At the HSE06 level, Ca2AgCd (P4/mmm) (lattice fixed to that of Ca2AgIn) shows an electronic density of states near the Fermi level (within about 0.2 eV) of 0.688 states/eV per atom and an avg. Fermi velocity vF of 5.959 10⁵ m/s.